1. Pb2OPo (space group P4/nmm, #129): DFT-PBEsol volume 26.9 Å³/atom
2. Cu2MoSe4 (space group I-42m, #121): r2SCAN+rVV10 onset of strong absorption (10 per μm) 1.630 eV, reflectance at 589 nm 34.39 %, refractive index at 589 nm 3.323, extinction coefficient at 589 nm 1.254, refractive index at 193 nm 1.613, extinction coefficient at 193 nm 0.988
3. CaAg2Al (space group P63/mmc): PET-OMAD-S (machine-learned potential) formation energy -0.28 eV/atom
4. Zr5NbC5 (space group C2/m, #12), +0.75% uniaxial strain parallel to [001]: DFT-HSE06 calculated band gap 0.00 eV
5. β-magnesium pyrovanadate, biaxially strained by +1.5% in the (001) plane: DFT-PBEsol energy relative to the unstrained cell 2.694 meV/atom, mean in-plane stress, positive in tension 2.284 GPa
6. PoCl2 (space group Fm-3m, #225): MS1 density of states within about 0.2 eV of the Fermi level 1.115 states/eV per atom, mean Fermi velocity 4.285 10⁵ m/s, energy relative to the P4/mmm structure 217.3 meV/atom
7. CsSbTe2 (space group R3m), +2.4% shear strain between [0001] and [11-20]: TASK (remark: doubtful) hole mass (harmonic mean over directions) 1.479 m_e
8. Ta2IrCo3Ni2 (space group Cmmm, #65): DFT-PBEsol volume 12.3 Å³/atom
9. ZrIrAs (space group P-43m, #215): DFT-PBEsol longitudinal speed of sound in a polycrystal 4.380 km/s, transverse speed of sound in a polycrystal 1.925 km/s, elastic Debye temperature 239.7 K
10. Ba2MgAgAl4 (space group C2/m, #12), +0.8% uniaxial strain parallel to [010]: r2SCAN+SOC calculated band gap 0.00 eV
11. Sc4SiGeO10 (space group I-4m2, #119), +1.5% [110]/[001] shear strain: DFT-r2SCAN energy relative to the unstrained cell 0.788 meV/atom, shear stress 1.319 GPa
12. CaHgPH (space group R-3m, #166): AM05 (remark: doubtful: it includes the strain energy of another functional's geometry) formation energy -0.57 eV/atom